Computed values

compound, symmetry, system, functional, remark, ordinary Hall coefficient for B ∥ a and ωcτ ≪ 1 at 295 K (RH < 0 for electrons) [×10⁻¹⁰ m³/C], ordinary Hall resistivity per unit field ρH/B at 295 K for weak B along c (negative for electron-like conduction) [×10⁻¹⁰ m³/C], "ordinary Hall effect (OHE) coefficient averaged over orientations at 295 K (weak field, negative for electrons) [×10⁻¹⁰ m³/C]"
dibarium nitride (Ba2N), R-3m, after r2SCAN structural relaxation, LAK + Boltzmann transport with a constant relaxation time, "the same calculation in r2SCAN missed its lab check on Hall coefficients for a constant mean free path; without dispersion, so weakly bound layers or chains may lie too far apart; so anisotropic that a polycrystal's value can lie far from the mean", -14.9, -6.83, -12.2